wz-GaN with a cation-site Y concentration of 33.3%, (0001) film, biaxial strain ε = -1%, one quasi-random cation arrangement in a Ga$_{32}$Y$_{16}$N$_{48}$ cell | r2SCAN+rVV10 (remark: not checked against measurements) | longitudinal bulk acoustic wave velocity along the c axis, open circuit 6.61 km/s